Computed values

* WC (tungsten monocarbide) (P-6m2), Sc substitutional on W: r2SCAN Sc Bader charge 1.60 e, Sc site moment, m(Sc) 0 Bohr magnetons, defect relaxation volume 3.2 Å3, d_min(Sc-C) 2.28 Å, d_min(Sc-W) 2.83 Å
* Ti2AlN (P6_3/mmc), Sc substitutional on Ti: r2SCAN Sc Bader charge 1.50 e, Sc site moment, m(Sc) 0 Bohr magnetons, defect relaxation volume 5.5 Å3, d_min(Sc-N) 2.15 Å
* MoSi2 (moly disilicide) (I4/mmm), Sc substitutional on Si: r2SCAN Sc Bader charge 1.44 e, Sc site moment, m(Sc) 0 Bohr magnetons, defect relaxation volume 9.2 Å3, d_min(Sc-Si) 2.65 Å, d_min(Sc-Mo) 2.68 Å
* HfZrO4 (Pc), Sc on Hf's site next to Y on Zr's site, polar orthorhombic phase, Hf and Zr in alternate (001) planes, charge 0, atom: Sc with 7 O at 2.08 to 2.26 Å, part of the defect: r2SCAN ground-state q_Bader(Sc) 2.11 e
* W2C (P-31m), Sc migration by the vacancy mechanism, on W's site, paired with a vacancy of W: r2SCAN QTAIM (Bader) net atomic charge of Sc at the saddle point 1.55 e, magnetic moment of Sc at the transition state 0 Bohr magnetons, relaxation volume at the saddle point 1.8 Å3, closest Sc-C contact in the saddle-point configuration 2.17 Å
* monoclinic zirconium(IV) oxide, Sc substitutional on Zr adjacent to a Ti substitutional on Zr, charge -1, atom: Sc with 7 O at 2.06 to 2.31 Å, part of the defect: r2SCAN ground-state q_Bader(Sc) 2.12 e